rhombohedral ordered Ge0.5Si0.5N (R3m) ((0001)-plane biaxial strain: +1%) was studied in MACE-MPA-0+D3(BJ) (machine-learned potential), where its ΔE vs. the undeformed cell equals 2.457 meV/atom and its direction-averaged in-plane stress σ_ip (positive for tension) equals 3.000 GPa.
Within DFT (PBEsol), cubic SnSe2O6 (Pa-3) (ε_[001] = -1.5%, uniaxial) is found to have a ΔE vs. the undeformed cell of 0.305 meV/atom and a longitudinal stress in uniaxial tension (+) or compression (−) of -0.347 GPa.
Within PET-OMat-S (machine-learned potential), tetragonal intermetallic CePd2Ga2 (P4/nmm) ((110)-plane biaxial strain: +1.5%, cell clamped out of plane) is found to have a ΔE vs. the undeformed cell of 5.071 meV/atom and a direction-averaged in-plane stress σ_ip (positive for tension) of 2.679 GPa.
orthorhombic ordered Ta0.5Nb1.5CN (Pmm2) ((100)-plane biaxial strain: -0.75%) was studied in DFT (PBE), where its ΔE vs. the undeformed cell equals 2.545 meV/atom and its direction-averaged in-plane stress σ_ip (positive for tension) equals -4.865 GPa.
trigonal ordered W0.5Mo0.5N (P3m1) ((11-20)-plane biaxial strain: +1.5%) was studied in SevenNet-0 (machine-learned potential), where its ΔE vs. the undeformed cell equals 7.174 meV/atom and its direction-averaged in-plane stress σ_ip (positive for tension) equals 6.490 GPa.
trigonal ordered Mg0.25Cd0.375Zn0.375O (P3m1) (ε_[0001] = -1.2%, uniaxial) was studied in DFT (PBEsol), where its ΔE vs. the undeformed cell equals 0.692 meV/atom and its longitudinal stress in uniaxial tension (+) or compression (−) equals -1.283 GPa.
rhombohedral ordered Ga0.5Al0.5Sb0.25As0.75 (R3m) ((11-20)-plane biaxial strain: +1.5%) was studied in DFT (PBEsol), where its ΔE vs. the undeformed cell equals 4.433 meV/atom and its direction-averaged in-plane stress σ_ip (positive for tension) equals 1.985 GPa.
Within PET-MAD-S 1.6 (machine-learned potential), orthorhombic intermetallic Cu2NiSn (Pmmn) ((001)-plane biaxial strain: +3%) is found to have a ΔE vs. the undeformed cell of 13.50 meV/atom and a direction-averaged in-plane stress σ_ip (positive for tension) of 5.011 GPa.